DFT results

Within HSE06, a complex of a Cu interstitial and Hf-site Sr in monoclinic HfO2 (charge 0, spin 1/2, about C1 symmetry, nucleus: Hf with 7 O at 2.04 to 2.29 Å, 3.77 Å from the atom with the most spin) (remark: hardly checked against measurements for such a metal; the isotropic part lacks core polarization) is found to have a ¹⁷⁷Hf principal hyperfine coupling constant (smallest in magnitude) of 3.48 MHz, a ¹⁷⁷Hf A-tensor eigenvalue of intermediate magnitude of 3.51 MHz and a ¹⁷⁷Hf A-tensor eigenvalue of largest magnitude of 6.17 MHz.
A complex of a H interstitial and Zr-site Y in ordered Hf0.5Zr0.5O2 (Pc) (polar orthorhombic phase, Hf and Zr in alternate (001) planes, charge -1, spin 1/2, about C1 symmetry, nucleus: Hf with 7 O at 2.04 to 2.28 Å and 1 H at 2.40 Å, 3.38 Å from the atom with the most spin) was studied in HSE06 (remark: hardly checked against measurements for such a metal; this charge is never the stable one; the isotropic part lacks core polarization), where its ¹⁷⁷Hf principal hyperfine coupling constant (smallest in magnitude) equals -7.48 MHz, its ¹⁷⁷Hf A-tensor eigenvalue of intermediate magnitude equals -9.61 MHz and its ¹⁷⁷Hf A-tensor eigenvalue of largest magnitude equals -10.6 MHz.
Within HSE06, a complex of O-site N and Y-site Hf in cubic Y2O3 (Ia-3) (charge +1, spin 1/2, on the Y site with 6 O at a mean 2.28 Å, about C1 symmetry, nucleus: Hf with 5 O at 2.10 to 2.18 Å and 1 N at 2.14 Å, part of the defect, 2.14 Å from the atom with the most spin) (remark: the isotropic part lacks core polarization) is found to have a ¹⁷⁷Hf principal hyperfine coupling constant (smallest in magnitude) of -30.0 MHz, a ¹⁷⁷Hf A-tensor eigenvalue of intermediate magnitude of -30.1 MHz and a ¹⁷⁷Hf A-tensor eigenvalue of largest magnitude of -31.8 MHz.